Computed values

RbAuS2 in Pmmm by r²SCAN → average electron effective mass 0.36 mₑ
MgCdZn$_{2}$Te$_{4}$ in I$\bar{4}$ by r²SCAN → average electron effective mass 0.13 mₑ
ZnAlSbS in R3m by mBEEF → average electron effective mass 0.19 mₑ
KO$_{3}$At in R3c by TASK → average electron effective mass 0.34 mₑ
Sr2HfZrO6 in Pm by LDA → average electron effective mass 0.54 mₑ
Cu$_{3}$In$_{2}$GaO$_{6}$ in C2/m by HSE → average electron effective mass 0.45 mₑ
KNaIn$_{2}$I$_{3}$Br in Pm by GGA-PBEsol → average electron effective mass 0.36 mₑ
InSbS in P21/m by vdW-DF2 → average electron effective mass 0.16 mₑ
ordered In$_{0.8}$Al$_{0.2}$As in Imm2 by r²SCAN+SOC → average electron effective mass 0.03 mₑ
CsScTe2 in P63/mmc by r²SCAN → average electron effective mass 0.61 mₑ
Cd2HgZnS4 in P-4m2 by LDA → average electron effective mass 0.08 mₑ
LaSnSbS$_{6}$ in P312 by TASK (remark: doubtful) → average electron effective mass 0.85 mₑ
ordered Mg$_{0.2}$Hg$_{0.8}$S in R3m by HSE → average electron effective mass 0.09 mₑ
SrH$_{2}$CdO$_{2}$Cl$_{2}$ in P3m1 by rev-vdW-DF2 → average electron effective mass 0.43 mₑ
HfNb$_{3}$S$_{6}$ in R$\bar{3}$ by r²SCAN → average electron effective mass 0.52 mₑ
CsGaSe2 in C2/c by optB86b-vdW → average electron effective mass 0.27 mₑ
Hf$_{2}$Sn$_{2}$PtS$_{10}$ in P$\bar{3}$m1 by rev-vdW-DF2 → average electron effective mass 0.52 mₑ
NaSnH in P21/m by HISS+SOC → average electron effective mass 0.11 mₑ
MgLuNO in P4/mmm by r²SCAN → average electron effective mass 0.24 mₑ
SrAg$_{2}$Se$_{2}$ in P$\bar{3}$m1 by r²SCAN → average electron effective mass 0.13 mₑ
K$_{4}$Na$_{2}$Li$_{2}$TeSe$_{3}$ in Fmm2 by r²SCAN+D4 → average electron effective mass 0.28 mₑ
Mg$_{2}$CdZnO$_{4}$ in P4mm by HLE17 → average electron effective mass 0.31 mₑ
Mg$_{2}$PbO$_{4}$ in Fd$\bar{3}$m by GGA-PBEsol → average electron effective mass 0.12 mₑ
AgK<sub>4</sub>RbO<sub>2</sub>Te in P4/mmm by AK13 (remark: doubtful) → average electron effective mass 2.90 mₑ
Ga$_{5}$P$_{2}$As$_{2}$Sb in I$\bar{4}$m2 by GGA-PBEsol → average electron effective mass 0.05 mₑ
MgCd2ZnS4 in Pm by GGA-PBEsol → average electron effective mass 0.17 mₑ
Cu$_{2}$ZnZrSe$_{4}$ in I$\bar{4}$ by GGA-PBEsol → average electron effective mass 0.56 mₑ
SbP$_{3}$O$_{4}$F$_{4}$ in P1 by rVV10 → average electron effective mass 0.89 mₑ
In$_{3}$BP$_{4}$ in Pmm2 by HSE → average electron effective mass 0.30 mₑ
BaPdS$_{2}$O$_{6}$ in C2/c by r²SCAN (remark: doubtful) → average electron effective mass 2.79 mₑ
LiInGe$_{2}$O$_{6}$ in R3 by r²SCAN → average electron effective mass 0.28 mₑ
Cu2MnI4 in I-42m by GGA-PBEsol → average electron effective mass 2.54 mₑ